a shorted capacitor of polar (Pca21) Hf0.5Zr0.5O2 (001) between RuAl(110) electrodes, 8 cation planes thick, ordered alloy, CsCl-type RuAl strained to fit the film, abrupt single-domain model, polarization counted from cubic fluorite, with 1/2 H added for each outermost cation at its top interface, polarized toward the top interface, planes counted from the interface that the polarization points away from; r²SCAN+rVV10 (remark: not checked against measurements); DOS(EF) of cation plane 1 0.060 per eV per cation; DOS(EF) of cation plane 2 0.0030 per eV per cation; DOS(EF) of cation plane 3 0.00024 per eV per cation; DOS(EF) of cation plane 4 1.8e-05 per eV per cation; DOS(EF) of cation plane 5 3.2e-05 per eV per cation; DOS(EF) of cation plane 6 0.00039 per eV per cation
a shorted capacitor of polar (Pca21) HfO2 (001) between W(110) electrodes, 8 cation planes thick, bcc W strained to fit the film, abrupt single-domain model, polarization counted from cubic fluorite, with 1/2 O removed for each outermost cation at its top interface, polarized toward the top interface, planes counted from the interface that the polarization points away from; r²SCAN+rVV10 (remark: not checked against measurements); DOS(EF) of cation plane 1 0.10 per eV per cation; DOS(EF) of cation plane 2 0.0062 per eV per cation; DOS(EF) of cation plane 3 0.00032 per eV per cation; DOS(EF) of cation plane 4 3.1e-05 per eV per cation; DOS(EF) of cation plane 5 0.00014 per eV per cation; DOS(EF) of cation plane 6 0.0021 per eV per cation
shorted Ga0.67Sc0.33N thin-film capacitor (wurtzite structure, (0001) orientation) with WN(0001) electrodes terminated by tungsten, 8 cation planes thick, ordered alloy with zigzag chains of the rarer cation, NiAs-type WN strained to fit the film, single domain, planes counted from the interface that the polarization points away from; r²SCAN+rVV10 (remark: not checked against measurements; an interface reacted); DOS(EF) of cation plane 1 0.11 per eV per cation; DOS(EF) of cation plane 2 0.018 per eV per cation; DOS(EF) of cation plane 3 0.0026 per eV per cation; DOS(EF) of cation plane 4 0.00047 per eV per cation; DOS(EF) of cation plane 5 0.00029 per eV per cation; DOS(EF) of cation plane 6 0.0022 per eV per cation
(001)-oriented polar orthorhombic Hf0.5Zr0.5O2 (space group Pca2_1) between short-circuited niobium-terminated NbN(111) electrodes, 8 cation planes thick, ordered alloy, rock-salt NbN strained to fit the film, abrupt single-domain model, polarization counted from cubic fluorite, polarized from bottom to top, with one O moved from the film's outermost layer into the electrode at the top interface, one per 79 Å², neutral cell, planes counted from the interface that the polarization points away from; r²SCAN+rVV10 (remark: not checked against measurements; an electrode reconstructed); DOS(EF) of cation plane 1 0.21 per eV per cation; DOS(EF) of cation plane 2 0.013 per eV per cation; DOS(EF) of cation plane 3 0.0013 per eV per cation; DOS(EF) of cation plane 4 0.00013 per eV per cation; DOS(EF) of cation plane 5 0.00025 per eV per cation; DOS(EF) of cation plane 6 0.0027 per eV per cation
MFM capacitor at 0 V (ferroelectric: Pca21 HfO2 (111), both electrodes: Au (111)), N = 6 cation planes, face-centred cubic Au strained to the film, sharp interfaces, monodomain, P measured from the cubic fluorite phase, planes counted along P; r²SCAN+rVV10 (remark: not checked against measurements; the electrode is strained by up to 7.7%; an electrode reconstructed); DOS(EF) of cation plane 1 0.015 per eV per cation; DOS(EF) of cation plane 2 0.00089 per eV per cation; DOS(EF) of cation plane 3 5.5e-05 per eV per cation; DOS(EF) of cation plane 4 8.8e-05 per eV per cation; DOS(EF) of cation plane 5 0.0016 per eV per cation; DOS(EF) of cation plane 6 0.035 per eV per cation
a shorted capacitor of polar (Pca21) ZrO2 (001) on Ti-ended TiN(111) and under Mo(110), 8 cation planes thick, rock-salt TiN and bcc Mo strained to fit the film, abrupt single-domain model, polarization counted from cubic fluorite, polarized away from the top interface, planes counted from the interface that the polarization points away from; r²SCAN+rVV10 (remark: not checked against measurements); DOS(EF) of cation plane 1 0.10 per eV per cation; DOS(EF) of cation plane 2 0.0077 per eV per cation; DOS(EF) of cation plane 3 0.00051 per eV per cation; DOS(EF) of cation plane 4 0.00021 per eV per cation; DOS(EF) of cation plane 5 0.0011 per eV per cation; DOS(EF) of cation plane 6 0.016 per eV per cation
short-circuited SrNbO3(001)/wurtzite GaN(0001)/SrNbO3(001) capacitor with NbO2-terminated electrodes, 8 cation planes thick, cubic perovskite SrNbO3 strained to fit the film, single domain, planes counted from the interface that the polarization points away from; r²SCAN+rVV10 (remark: not checked against measurements; an interface reacted); DOS(EF) of cation plane 1 0.0057 per eV per cation; DOS(EF) of cation plane 2 0.00033 per eV per cation; DOS(EF) of cation plane 3 4.6e-05 per eV per cation; DOS(EF) of cation plane 4 1.2e-05 per eV per cation; DOS(EF) of cation plane 5 2.9e-05 per eV per cation; DOS(EF) of cation plane 6 0.00019 per eV per cation
short-circuited Mo(110)/Hf0.5Zr0.5O2(001)/Mo(110) capacitor with a polar Pca2_1 film, 8 cation planes thick, ordered alloy, bcc Mo strained to fit the film, abrupt single-domain model, polarization counted from cubic fluorite, with Zn in place of all the outermost cations and 1 O removed for each outermost cation at its top interface, polarized toward the top interface, planes counted from the interface that the polarization points away from; r²SCAN+rVV10 (remark: not checked against measurements; the film became distorted at an interface); DOS(EF) of cation plane 1 0.087 per eV per cation; DOS(EF) of cation plane 2 0.0051 per eV per cation; DOS(EF) of cation plane 3 0.00025 per eV per cation; DOS(EF) of cation plane 4 2.5e-05 per eV per cation; DOS(EF) of cation plane 5 7.9e-05 per eV per cation; DOS(EF) of cation plane 6 0.00095 per eV per cation
MFM capacitor at 0 V (ferroelectric: Pca21 Hf0.5Zr0.5O2 (111), both electrodes: Pt (111)), 6 cation planes thick, ordered alloy, fcc Pt strained to fit the film, abrupt single-domain model, polarization counted from cubic fluorite, with Al in place of all the outermost cations and 1/2 O removed for each outermost cation at its top interface, polarized away from the top interface, planes counted from the interface that the polarization points away from; r²SCAN+rVV10 (remark: not checked against measurements; an electrode reconstructed); DOS(EF) of cation plane 1 0.0037 per eV per cation; DOS(EF) of cation plane 2 0.0015 per eV per cation; DOS(EF) of cation plane 3 6.9e-05 per eV per cation; DOS(EF) of cation plane 4 0.00011 per eV per cation; DOS(EF) of cation plane 5 0.0019 per eV per cation; DOS(EF) of cation plane 6 0.028 per eV per cation
short-circuited Ru(0001)/HfO2(111)/Ru(0001) capacitor with a polar Pca2_1 film, 6 cation planes thick, hcp Ru strained to fit the film, abrupt single-domain model, polarization counted from cubic fluorite, with 1/2 O removed and 1/2 N added for each outermost cation at its top interface, polarized toward the top interface, planes counted from the interface that the polarization points away from; r²SCAN+rVV10 (remark: not checked against measurements); DOS(EF) of cation plane 1 0.10 per eV per cation; DOS(EF) of cation plane 2 0.0050 per eV per cation; DOS(EF) of cation plane 3 0.00026 per eV per cation; DOS(EF) of cation plane 4 0.00026 per eV per cation; DOS(EF) of cation plane 5 0.0054 per eV per cation; DOS(EF) of cation plane 6 0.097 per eV per cation
(001)-oriented polar orthorhombic Hf0.5Zr0.5O2 (space group Pca2_1) between short-circuited tantalum-terminated TaN(111) electrodes, 8 cation planes thick, ordered alloy, rock-salt TaN strained to fit the film, abrupt single-domain model, polarization counted from cubic fluorite, with 1/2 O removed and 1/2 N added for each outermost cation at its top interface, polarized toward the top interface, planes counted from the interface that the polarization points away from; r²SCAN+rVV10 (remark: not checked against measurements; an electrode reconstructed); DOS(EF) of cation plane 1 0.27 per eV per cation; DOS(EF) of cation plane 2 0.015 per eV per cation; DOS(EF) of cation plane 3 0.0019 per eV per cation; DOS(EF) of cation plane 4 0.00067 per eV per cation; DOS(EF) of cation plane 5 0.0032 per eV per cation; DOS(EF) of cation plane 6 0.033 per eV per cation
a shorted capacitor of tetragonal (P4mm) PbZr0.5Ti0.5O3 (001) between TiC(001) electrodes, 16 cation planes thick, ending in (Zr,Ti)O2 below and PbO above, ordered alloy, rock-salt TiC strained to fit the film, abrupt single-domain model, polarized toward the top interface, planes counted from the interface that the polarization points away from; r²SCAN+rVV10 (remark: not checked against measurements; the electrode is strained by up to 7.7%); DOS(EF) of cation plane 1 0.0067 per eV per cation; DOS(EF) of cation plane 2 0.00021 per eV per cation; DOS(EF) of cation plane 3 0.00011 per eV per cation; DOS(EF) of cation plane 4 1.4e-05 per eV per cation; DOS(EF) of cation plane 5 2.7e-06 per eV per cation; DOS(EF) of cation plane 6 1.8e-06 per eV per cation
HfN/Al0.75Y0.25N/HfN stack in short circuit ((0001)-oriented wurtzite film, N-terminated (111) electrodes), 8 cation monolayers, alloy ordered with zigzag chains of the minor cation, misfit taken up by straining the rocksalt HfN, atomically abrupt interfaces, no domain walls, numbering starts at the interface with negative polarization charge; r²SCAN+rVV10 (remark: not checked against measurements; an electrode reconstructed); DOS(EF) of cation plane 1 0.00082 per eV per cation; DOS(EF) of cation plane 2 2.7e-05 per eV per cation; DOS(EF) of cation plane 3 1.4e-05 per eV per cation; DOS(EF) of cation plane 4 3.1e-06 per eV per cation; DOS(EF) of cation plane 5 6.9e-06 per eV per cation; DOS(EF) of cation plane 6 9.4e-05 per eV per cation